formula	space group	case	theory	remark	⁵⁷Fe hyperfine coupling constant A_1 (principal values A_1, A_2, A_3 in order of increasing magnitude) [MHz]	⁵⁷Fe hyperfine principal value of intermediate magnitude [MHz]	largest-magnitude principal component of A(⁵⁷Fe) [MHz]	⁵⁷Fe Fermi contact hyperfine term due to core spin polarization [MHz]
beta-Ga2O3	C2/m, no. 12	point defect Fe_Ga, charge +1, spin 2, on the Ga site with 6 O at a mean 2.00 Å, about C1 symmetry, nucleus: Fe with 6 O at 1.84 to 2.16 Å, part of the defect and with the most spin	HSE06	transition-metal guests' couplings missed their lab check; the ground state is unsure; the orbital term is left out, and may be large	-9.81	-20.0	-20.4	-31.5
wurtzite GaN	P6_3mc, no. 186	point defect Fe_i, charge +2, spin 2, about Cs symmetry, nucleus: Fe with 3 N at 1.93 to 2.08 Å and 6 Ga at 2.31 to 2.60 Å, part of the defect and with the most spin	HSE06	transition-metal guests' couplings missed their lab check; the orbital term is left out, and may be large	-4.98	-18.1	-22.8	-27.9
monoclinic HfO2	P21/c	Fe on Hf's site, charge -1, spin 5/2, about C1 symmetry, nucleus: Fe with 6 O at 1.96 to 2.30 Å, part of the defect and with the most spin	HSE06	transition-metal guests' couplings missed their lab check; the orbital term is left out, and may be large	-21.1	-21.4	-21.5	-30.0
diamond cubic Si	Fd-3m, no. 227	Fe_i–Ge_Si pair, charge +1, spin 3/2, about Cs symmetry, nucleus: Fe with 9 Si at 2.41 to 2.79 Å and 1 Ge at 2.83 Å, part of the defect and with the most spin	HSE06	transition-metal guests' couplings missed their lab check; the orbital term is left out, and may be large	-10.0	-16.5	-17.1	-30.0
rutile SnO2	P42/mnm	Fe on Sn's site, charge -1, spin 5/2, about D2h symmetry, nucleus: Fe with 6 O at 2.04 to 2.05 Å, part of the defect and with the most spin	HSE06	transition-metal guests' couplings missed their lab check; the orbital term is left out, and may be large	-21.0	-21.1	-21.2	-30.5
ordered Hf0.5Zr0.5O2	Pc, no. 7	point defect Fe_Hf, polar orthorhombic phase, Hf and Zr in alternate (001) planes, charge 0, spin 3, about C1 symmetry, nucleus: Fe with 6 O at 2.03 to 2.09 Å, part of the defect and with the most spin	HSE06	transition-metal guests' couplings missed their lab check; a lower, rearranged state exists; the orbital term is left out, and may be large	-18.1	-18.3	-18.3	-25.0
alpha-quartz SiO2	-	point defect Fe_Si, charge -1, spin 5/2, about C2 symmetry, nucleus: Fe with 4 O at 1.83 to 1.84 Å, part of the defect and with the most spin	HSE06	transition-metal guests' couplings missed their lab check; the orbital term is left out, and may be large	-19.5	-19.5	-19.7	-28.8
alpha-Al2O3	R-3c	Fe on Al's site, charge -2, spin 3/2, about C3 symmetry, nucleus: Fe with 6 O at 2.02 to 2.29 Å, part of the defect and with the most spin	HSE06	transition-metal guests' couplings missed their lab check; the orbital term is left out, and may be large	-14.4	-20.3	-20.3	-29.8
β-Si3N4	P63/m	Fe on Si's site, charge -2, spin 2, about Cs symmetry, nucleus: Fe with 4 N at 1.95 to 1.97 Å, part of the defect and with the most spin	HSE06	transition-metal guests' couplings missed their lab check; the orbital term is left out, and may be large	-7.54	-10.8	-25.6	-28.9
4H-SiC	-	point defect Fe_i, 4H polytype, charge -1, spin 1/2, about C1 symmetry, nucleus: Fe with 4 C at 1.98 to 2.02 Å and 6 Si at 2.19 to 2.27 Å, part of the defect and with the most spin	HSE06	transition-metal guests' couplings missed their lab check; the orbital term is left out, and may be large	10.2	-24.1	-35.6	-31.8